Compound & Symmetry & Case & Functional & Remark & Result \\
\hline
Ta$_{2}$WCu & - & (110)-oriented film, ca. 9 Å thick & HISS & - & density of states within about 0.2 eV of the Fermi energy 0.567 states/eV per atom \\
Zr$_{2}$VMnGe$_{2}$(001) surface & P$\bar{4}$m2, tetragonal & 21.2 Å thick film & PBEsol & doubtful & density of states within about 0.2 eV of the Fermi energy 0.810 states/eV per atom; spin polarization near E$_{F}$ 4.28 %; maximum site-projected spin moment 2.011 μB \\
Hf$_{2}$RuSi$_{2}$ & C2/m, monoclinic & - & optPBE-vdW & - & density of states within about 0.2 eV of the Fermi energy 0.439 states/eV per atom \\
NiAs-type IrSn(100) surface & - & 10.0 Å thick film & SOGGA & - & density of states within about 0.2 eV of the Fermi energy 0.643 states/eV per atom \\
FeCo$_{5}$Al$_{4}$(110) surface & P4/mmm, tetragonal & 4.0 Å thick film & HSE06 & - & density of states within about 0.2 eV of the Fermi energy 0.264 states/eV per atom; spin polarization near E$_{F}$ 12.99 %; maximum site-projected spin moment 3.281 μB \\
Pt$_{3}$CuAl$_{6}$(11$\bar{2}$0) surface & P3m1, trigonal & 4.2 Å thick film & r2SCAN & doubtful & density of states within about 0.2 eV of the Fermi energy 0.389 states/eV per atom \\
Ni$_{6}$SnTeSe & I4mm, tetragonal & - & PBEsol & - & density of states within about 0.2 eV of the Fermi energy 0.667 states/eV per atom; VRH shear modulus G 55.54 GPa; aggregate Young's modulus Y (VRH) 146.9 GPa; elastic tensor component C$_{11}$ 206.4 GPa; elastic tensor component C$_{12}$ 103.3 GPa; elastic tensor component C$_{13}$ 108.2 GPa \\
SrRh$_{2}$Al$_{2}$ & P4/nmm, tetragonal & - & LDA & - & density of states within about 0.2 eV of the Fermi energy 0.440 states/eV per atom \\
HfTaVC2 & R3m & (11-20) surface, 7.8 Å film & HSE03 & - & density of states within about 0.2 eV of the Fermi energy 0.384 states/eV per atom \\
CaAu$_{2}$GaAl & - & (100)-oriented film, t ≈ 8 Å, outermost Al atoms replaced with Mg & r2SCAN & - & density of states within about 0.2 eV of the Fermi energy 0.547 states/eV per atom \\
fluorite-type PtIn$_{2}$ & - & - & PBEsol & - & density of states within about 0.2 eV of the Fermi energy 0.377 states/eV per atom; average electron speed at the Fermi level 11.43 10⁵ m/s \\
Y$_{4}$PtZn$_{2}$Al(11$\bar{2}$0) surface & R$\bar{3}$m, rhombohedral & 12.4 Å thick film & r2SCAN & - & density of states within about 0.2 eV of the Fermi energy 0.623 states/eV per atom \\
AuCu2In4 & - & (100) film, about 11 Å thick (on the ordered crystal's own axes), with Cd for the outermost In & r2SCAN & - & density of states within about 0.2 eV of the Fermi energy 0.395 states/eV per atom \\
IrRhZnSi(110) surface & F$\bar{4}$3m, cubic & 8.4 Å thick film & BEEF-vdW & - & density of states within about 0.2 eV of the Fermi energy 0.472 states/eV per atom \\
Cr$_{2}$Pt$_{6}$B & - & (111)-oriented film, film thickness ~14 Å, plane indexed on the ordered lattice, W replacing the outermost Cr atoms & PBEsol & - & density of states within about 0.2 eV of the Fermi energy 0.766 states/eV per atom; spin polarization near E$_{F}$ 57.72 %; maximum site-projected spin moment 3.475 μB \\
Ca3PdAl3Ge2 & P-62m & (10-10) surface, 18.0 Å film & WC & - & density of states within about 0.2 eV of the Fermi energy 0.510 states/eV per atom \\
CrPtNi$_{3}$(100) surface & C2/m, monoclinic & 12.7 Å thick film & r2SCAN & - & density of states within about 0.2 eV of the Fermi energy 1.410 states/eV per atom \\
Co$_{3}$Al$_{4}$(0001) surface & R$\bar{3}$m, rhombohedral & 12.8 Å thick film & r2SCAN & - & density of states within about 0.2 eV of the Fermi energy 0.678 states/eV per atom \\
Ti4Ir3 & - & (10-10) film, about 13 Å thick & r2SCAN & doubtful: the average over energy may be far from the value at the Fermi level itself, and can even change the other way & density of states within about 0.2 eV of the Fermi energy 0.711 states/eV per atom \\
ordered Ba$_{0.5}$Sr$_{0.5}$ & - & (001)-oriented film, t ≈ 10 Å, outermost Ba atoms replaced with Ca & PBEsol & - & density of states within about 0.2 eV of the Fermi energy 1.260 states/eV per atom \\
Hf$_{2}$ZrTaSi$_{2}$ & Fmm2, orthorhombic & - & HSE06 & - & density of states within about 0.2 eV of the Fermi energy 0.338 states/eV per atom \\
Au$_{2}$Al(001) surface & I4$_{1}$/amd, tetragonal & 22.8 Å thick film & r2SCAN & - & density of states within about 0.2 eV of the Fermi energy 0.292 states/eV per atom \\
TiZn & P4/mmm & (101) surface, 13.5 Å film & PBEsol & - & density of states within about 0.2 eV of the Fermi energy 1.210 states/eV per atom \\
Sc$_{5}$SnBi$_{4}$(110) surface & I4/m, tetragonal & 13.2 Å thick film & r2SCAN & - & density of states within about 0.2 eV of the Fermi energy 0.380 states/eV per atom \\
Cr$_{4}$AuGaC$_{2}$(11$\bar{2}$0) surface & P$\bar{6}$m2, hexagonal & 4.3 Å thick film & r2SCAN & - & density of states within about 0.2 eV of the Fermi energy 0.412 states/eV per atom; spin polarization near E$_{F}$ 44.48 %; maximum site-projected spin moment 2.981 μB \\
Ba$_{2}$TaAs$_{3}$(100) surface & Cmcm, orthorhombic & 6.4 Å thick film & HSE06 & doubtful & density of states within about 0.2 eV of the Fermi energy 0.351 states/eV per atom \\
WIr$_{3}$Co$_{2}$ & - & (110)-oriented film, film thickness ~8 Å, plane indexed on the ordered lattice, Cu replacing the outermost Co atoms & HISS & doubtful: the run may have ended in a false, metastable or unconverged electronic or spin state & density of states within about 0.2 eV of the Fermi energy 0.354 states/eV per atom; spin polarization near E$_{F}$ 6.50 %; maximum site-projected spin moment 2.320 μB \\
TiNb$_{5}$(100) surface & Cmmm, orthorhombic & 6.9 Å thick film & HSE06 & - & density of states within about 0.2 eV of the Fermi energy 1.015 states/eV per atom \\
Mg$_{6}$PtAg$_{2}$(10$\bar{1}$1) surface & P$\bar{3}$m1, trigonal & 11.0 Å thick film & mBEEF & - & density of states within about 0.2 eV of the Fermi energy 0.420 states/eV per atom \\
Sc$_{4}$IrCoNi$_{2}$(11$\bar{2}$0) surface & R$\bar{3}$m, rhombohedral & 8.9 Å thick film & r²SCAN+rVV10 & - & density of states within about 0.2 eV of the Fermi energy 0.613 states/eV per atom \\
Sc$_{6}$Ag$_{5}$Sn(001) surface & Immm, orthorhombic & 14.4 Å thick film & PBEsol & - & density of states within about 0.2 eV of the Fermi energy 0.987 states/eV per atom \\
RuPt & P4/nmm & (110) surface, 7.6 Å film & HSE06 & - & density of states within about 0.2 eV of the Fermi energy 0.846 states/eV per atom \\